DFT results

1. Hf4Pd4Te15Cl (space group P3m1): r2SCAN+rVV10+SOC DOS near EF (about ±0.4 eV) 0.371 states/eV per atom
2. BaAg3Sb2 (space group C2/m): DFT (PBEsol) elastic-constant Debye temperature TD 183.1 K
3. Ni5As (space group C2/m), zinc-on-arsenic substitution (ZnAs), 1/6 substitution: r2SCAN+rVV10 DOS near EF (about ±0.4 eV) 1.036 states/eV per atom, spin polarisation in the vicinity of the Fermi level -49.53 %, cell spin magnetic moment 12.05 Bohr magnetons, maximum local spin moment 0.670 Bohr magnetons
4. Nb3W2Mo3 (space group P-1): DFT (PBEsol) (remark: doubtful: it relaxed to a cell whose proportions differ from the given one's by over 8%; without LO-TO splitting) ω_max(Γ) 265 cm⁻¹
5. Hf3Pt2NiAl3 (space group P31m), neutral nickel-on-platinum antisite (NiPt), pure-element reservoirs, 27-atom supercell: HSE06 hybrid DFT (remark: doubtful: it includes the strain energy of another functional's geometry) E_f 1.54 eV
6. D019 MoIr3, zinc-on-iridium substitution (ZnIr), 1/18 substitution: HSE12s+SOC DOS near EF (about ±0.4 eV) 0.521 states/eV per atom
7. Sb4Se3 (space group C2/m), phosphorus-on-selenium substitution (PSe) (site 3 of 3), 1/18 substitution: HSE06+D3(BJ) (remark: doubtful: it includes the strain energy of another functional's geometry) substitutional energy 0.65 eV
8. Co2B (space group I4/mcm), Na substitutional on Co, sublattice concentration 1/16: r2SCAN meta-GGA substitutional energy 3.37 eV
9. Fe3Al, (10-10) slab, ~9 Å thick ({10-10} of the parent hexagonal lattice): HSE06 hybrid DFT theoretical E_gap 0.00 eV
10. PdNiSn4 (space group P4/mmm), (101) facet, 3.7 Å thin film: MACE-MPA-0 (machine-learned potential) γ_surf 0.54 J/m²
11. TlBr (space group P63/mmc), (10-10) facet, 11.6 Å thin film: HSE06 hybrid DFT E_vac − E_VBM 5.45 eV
12. Ca2PdH4 (space group I4/mmm), neutral copper interstitial (Cu_i), pure-element reservoirs, 35-atom supercell: MACE-MPA-0 (machine-learned potential) E_f 0.88 eV
13. Hf8Al (space group I4/mmm): PET-OMat-S (machine-learned potential) enthalpy of formation -0.06 eV per atom
14. Fe5Pd7 (space group C2/m), (100) facet, 19.8 Å thin film: DFT-LDA DOS near EF (about ±0.2 eV) 0.858 states/eV per atom, spin polarisation in the vicinity of the Fermi level -65.21 %, maximum local spin moment 3.209 Bohr magnetons
15. Pt3In8Ga (space group Pm-3m), (111) facet, 7.4 Å thin film: HSE06 hybrid DFT (remark: doubtful: it includes the strain energy of another functional's geometry) γ_surf 0.73 J/m²
16. stibnite Sb2S3 (space group Pnma), Au substituting for Sb (5-fold site), 1 in 16: DFT-LDA (remark: doubtful: it includes the strain energy of another functional's geometry) substitutional energy 1.80 eV
17. Pt2NiCu3 (space group I41/amd), (001) facet, 5.5 Å thin film: optPBE-vdW DOS near EF (about ±0.2 eV) 0.993 states/eV per atom, spin polarisation in the vicinity of the Fermi level -54.36 %, maximum local spin moment 0.584 Bohr magnetons
18. Ba6Mg2In (space group Fmmm), (001) facet, 9.1 Å thin film: r2SCAN meta-GGA (remark: doubtful) DOS near EF (about ±0.2 eV) 1.150 states/eV per atom
19. HfNb2B4 (space group Immm), (100) facet, 7.9 Å thin film: HSE06 hybrid DFT (remark: doubtful: it includes the strain energy of another functional's geometry) γ_surf 3.58 J/m²
20. Pb4SnSe4Te (space group Cm), (010) facet, 6.5 Å thin film: DFT-LDA (remark: doubtful: it includes the strain energy of another functional's geometry) γ_surf 0.62 J/m²
21. Ta3Ru4Al (space group R-3m): TM DOS near EF (about ±0.2 eV) 0.782 states/eV per atom
22. MgVO3 (space group Cmcm), (010) facet, 10.1 Å thin film: r2SCAN+rVV10 maximum local spin moment 0.801 Bohr magnetons
23. Sc5Sb4Se (space group Immm): r2SCAN+SOC (remark: doubtful: it includes the strain energy of another functional's geometry) enthalpy of formation -1.28 eV per atom
24. Ta5WCN5 (space group Pm), neutral tantalum monovacancy (VTa) (site 5 of 5), pure-element reservoirs, 24-atom supercell: DFT (PBEsol) E_f 4.08 eV